Simulation summary

| formula | system | method | remark | average per-bond Cl–Mg ICOHP of introduced chlorine (coordinated by 2 Mg, at least one exceeding its height by more than 0.6 Å) [eV] | bond order (ICOBI) averaged over the bonds from added Cl to its Mg neighbours (2 bonded, one or more over 0.6 Å higher than the Cl) |
|---|---|---|---|---|---|
| clean (100) surface of MgO following HCl adsorption to a coverage of 8.5 molecules/nm² | A = 1.41 nm² per surface cell | r2SCAN+rVV10 | a rebuilt layer, which a real surface needn't reach; from a provisional projection | -1.38 | 0.17 |